| formula | space group | functional | remark | ΔH_mix relative to AgZn (Pm-3m) and CdZn (Pm-3m) [meV per atom] |
|---|---|---|---|---|
| cubic Ag1 Cd1 Zn2 | Fm-3m | DFT (PBEsol) | doubtful | -7.725 |